HfTaNbN3 [Imm2] (+2.4% uniaxial strain along [001]) was studied in PBE, where its V/N equals 11.3 A^3/atom.
BaLaAlO$_4$ (barium lanthanum aluminum oxide) [I4mm, #107] was studied in r2SCAN, where its V/N equals 13.6 A^3/atom.
Within GFN1-xTB (tight binding), Si$_2$CGe [Pmn2$_1$, #31] (-0.75% (001) biaxial strain) is found to have a V/N of 16.0 A^3/atom.
Within PBE, Ag$_2$NiSn intermetallic [Pmm2, #25] (+1.5% (001) biaxial strain) is found to have a V/N of 17.4 A^3/atom.